First-principles data

Q: What does r²SCAN give for Ag4ZnF6 in No. 128?
A: The Zn–F nearest-neighbor distance is 1.97 angstrom and the Ag–F nearest-neighbor distance is 2.46 angstrom.

Task: estimate the r²SCAN result for Rh2AuZn3 in Cmmm.
Answer: Rh–Zn nearest-neighbor distance 2.58 angstrom and Au–Zn nearest-neighbor distance 2.63 angstrom

Q: What does r²SCAN give for Mg2WRh3 in No. 123?
A: The Mg–Rh nearest-neighbor distance is 2.65 angstrom and the W–Rh nearest-neighbor distance is 2.69 angstrom.

Q: What does r2SCAN+U+rVV10 give for C10H22MnN4O16P4 in No. 2?
A: The H–O nearest-neighbor distance is 0.97 angstrom, the N–H nearest-neighbor distance is 1.04 angstrom, the H–C nearest-neighbor distance is 1.07 angstrom, the N–C nearest-neighbor distance is 1.33 angstrom, the C–O nearest-neighbor distance is 1.43 angstrom and the P–O nearest-neighbor distance is 1.50 angstrom.

Task: estimate the r2SCAN+rVV10 result for C12H12CuN10O6 in No. 2.
Answer: C–H nearest-neighbor distance 1.08 angstrom, distance between nearest nitrogen atoms 1.13 angstrom, O–N nearest-neighbor distance 1.23 angstrom, C–N nearest-neighbor distance 1.34 angstrom and Cu–N nearest-neighbor distance 1.96 angstrom

Task: estimate the r²SCAN result for LuCoGe in No. 62.
Answer: Co–Ge nearest-neighbor distance 2.42 angstrom and Lu–Co nearest-neighbor distance 2.80 angstrom

Q: What does r²SCAN give for Sc8CN3S3 in No. 166?
A: The Sc–N nearest-neighbor distance is 2.26 angstrom, the Sc–C nearest-neighbor distance is 2.29 angstrom and the Sc–S nearest-neighbor distance is 2.57 angstrom.

Q: What does r2SCAN+U give for Rb2NaCeCl6 in Fm-3m?
A: The Na–Cl nearest-neighbor distance is 2.70 angstrom, the Ce–Cl nearest-neighbor distance is 2.73 angstrom and the Rb–Cl nearest-neighbor distance is 3.84 angstrom.